First-principles data

Sn₇Ge₃PbSi in P3m1, under 3 GPa pressure / hybrid DFT (HSE06) / mean atomic volume: 29.4 Å3/atom
CaMoSe4 in I41/a / DFT (r2SCAN) (remark: without LO-TO splitting) / highest phonon wavenumber at q = 0 (without LO–TO splitting): 346 1/cm
ordered Hf₀.₅Zr₀.₅TaGe in I4mm, under uniaxial strain of +1% in the [110] direction / MACE-MPA-0 (machine-learned potential) / lowest zone-center optical phonon frequency (negative if imaginary): 82.37 1/cm
Au, +1.5% (111) biaxial strain / hybrid DFT (HSE06) / computed energy band gap: 0.00 eV [observed: unstrained Au (Fm-3m): band gap 0 eV (a metal, no gap)]
CaMg₃P₂N₆ in P1 / optB86b-vdW / electron effective mass: 0.43 mₑ
ScRhCuSi₂ in I-4m2 / DFT (PBEsol) / bulk resistivity at room temperature: 24.1 μΩ·cm
Be₂Cd₃STe₄ in Imm2 / DFT (r2SCAN) / maximum distance from Cd to its first-shell neighbors: 2.844 Å
Pt4Al3GaGe4 in P-43m / r2SCAN+SOC / heat of formation: -0.63 eV/atom
Sr2Sb in I4/mmm / DFT-LDA / computed energy band gap: 0.00 eV
MgBe₂Se₃ in Cc / DFT (PBEsol) (remark: without LO-TO splitting) / highest phonon wavenumber at q = 0 (without LO–TO splitting): 516 1/cm
SrCdSi in P6₃/mmc, in the unit cell of SrAgSi / DFT (r2SCAN) / bulk resistivity at room temperature: 98.7 μΩ·cm
TlHfS₂Cl in P2₁/m / DFT (PBEsol) (remark: doubtful) / ε_s: 24.4
CdMg2Zn2Se5 in R3m / DFT (PBEsol) / heat of formation: -0.85 eV/atom
Mo₅Al in Cmmm / hybrid DFT (HSE06) / D(E) averaged from about 0.2 eV below to about 0.2 eV above E_F: 0.751 states/eV per atom / isotropic shear modulus μ (Hill approximation): 87.51 GPa / aggregate Young's modulus Y (VRH): 235.4 GPa / isotropic Poisson ratio (VRH): 0.345 / longitudinal acoustic velocity (polycrystalline average): 6.334 km s⁻¹ / S-wave velocity of the polycrystalline material: 3.081 km s⁻¹
Ti₃ReCo₂ in P4/mmm / HISS / mean atomic volume: 13.5 Å3/atom
BaEuIr₂Ge₆ in Amm2 / hybrid DFT (HSE06) / D(E) averaged from about 0.2 eV below to about 0.2 eV above E_F: 0.307 states/eV per atom / DOS spin polarization near E_F: 1.27 % / largest atomic spin magnetic moment: 6.934 μB
Nb4Ni4SiGe3 in I4mm, -0.75% uniaxial strain along [110] / SevenNet-0 (machine-learned potential) (remark: without LO-TO splitting) / highest phonon wavenumber at q = 0 (without LO–TO splitting): 364 1/cm
ordered PbSe₀.₅Te₀.₅ in C2/m / DFT-LDA / heat of formation: -0.43 eV/atom
B4 MgSe / hybrid DFT (HSE06) / lowest zone-center optical phonon frequency (negative if imaginary): 60.02 1/cm
ordered Cd₀.₅Zn₀.₅S in P-4m2, under uniaxial strain of -0.8% in the [001] direction / hybrid DFT (HSE06) / computed energy band gap: 2.39 eV
Fe₄PdPt₃ in I4/mmm / DFT (PBEsol) / heat of formation: -0.17 eV/atom
Ba3Sb2O8 in R-3m, -1.2% biaxial strain in the (0001) plane / DFT-LDA / mean atomic volume: 16.4 Å3/atom
InGaPSb in P21/m / DFT (PBEsol) (remark: without LO-TO splitting) / highest phonon wavenumber at q = 0 (without LO–TO splitting): 313 1/cm
TaFeCoPb in F-43m / PET-OMat-S (machine-learned potential) / isotropic shear modulus μ (Hill approximation): 67.92 GPa / aggregate Young's modulus Y (VRH): 180.3 GPa / elastic modulus C11: 252.0 GPa / elastic modulus C12: 135.7 GPa / elastic modulus C44: 75.30 GPa / isotropic Poisson ratio (VRH): 0.328